Crystal & Symmetry & Case & Theory & Electronic density of states near the Fermi level (within about 0.2 eV) [states/eV per atom] \\
\hline
orthorhombic Ti3C & Immm & (010) surface plane, 12.5 Å thick film & HISS & 0.543 \\
Zr2TiAu & P4/mmm & (110) surface, 6.6 Å film & DFT-PBEsol & 1.311 \\
hexagonal Sc2SnN & P63/mmc & (11-20) surface plane, 4.9 Å thick film & DFT-PBEsol & 1.009 \\
La5PAs4 & Immm & (100) surface, 6.5 Å film & DFT-PBEsol & 0.549 \\